Computed values

We ran HSE06 on Cu2AgPS4 (110) (Pmn21) (top layer AgS, then CuS, from the bulk band edges) and found that its ionization energy is 5.65 eV.
When CaN6 (010) (Fddd) (top layer 2 N, then CaN2, from the bulk band edges) is calculated with r²SCAN, the ionization energy is 6.40 eV.
We ran HSE06 on ordered Mg0.25Zn0.75O (100) (Pmn21) (top layer Zn2O2, then MgZnO2, from the bulk band edges) and found that its ionization energy is 7.35 eV.
We ran HSE06 on C20H26CoF8N4O10 (001) (P-1) (top layer a half layer of H, then 2 H (out of FH2), CH (out of CFH) and H, from the bulk band edges) and found that its ionization energy is 6.07 eV.
We ran r²SCAN on TiCa2O4 (001) (I4/mmm) (top layer O, then Ca, from the bulk band edges) and found that its ionization energy is 4.57 eV.
We ran r2SCAN+rVV10 on ordered Cd0.8Zn0.2Te (01-120) (R3m) (top layer Cd4ZnTe5, then Cd4ZnTe5, from the bulk band edges) and found that its ionization energy is 5.40 eV.
When rock-salt YN (110) (top layer YN, then YN, from the bulk band edges) is calculated with r²SCAN, the ionization energy is 3.21 eV.
We ran r2SCAN+rVV10 on AgSbO7Se2 (110) (Cmcm) (top layer O, then a half layer of Ag, Se and 3 O, from the bulk band edges) and found that its ionization energy is 6.21 eV.
We ran HSE06 on InAgS2 (10-14) (R-3m) (top layer InAgS2, then InAgS2, from the bulk band edges) and found that its ionization energy is 5.57 eV.
We ran HSE06 on ZrF4 (110) (P21/c) (top layer a half layer of F, then F, a half layer of F and F, from the bulk band edges) and found that its ionization energy is 12.44 eV.
We ran r2SCAN+rVV10 on Mg2BaSb2 (0001) (P-3m1) (top layer Mg, then Sb, from the bulk band edges) and found that its ionization energy is 4.14 eV.
We ran HSE06 on KDyC2O6 (001) (C2/c) (top layer O, then O and O, from the bulk band edges) (remark: 4f levels left out) and found that its ionization energy is 7.85 eV.
When CaAlO4B (130) (Ccc2) (top layer O, then O (out of 3 O), CaAl, AlO, O2B, 2 O (out of 3 O), O and CaB, from the bulk band edges) is calculated with HSE06, the ionization energy is 8.84 eV.
When HgCu2SiSe4 (101) (I-42m) (top layer a half layer of Hg, then Se, from the bulk band edges) is calculated with HSE06, the ionization energy is 5.31 eV.
When SrAs2O6 (10-12) (P63/mcm) (top layer 2 O, then As, from the bulk band edges) is calculated with HSE06, the ionization energy is 8.76 eV.
We ran r2SCAN+rVV10 on the (001) surface of ZnIn2Te4 (I-4) (ending in half a plane of In over 2 Te, from the bulk band edges) and found that its ionization energy is 5.08 eV.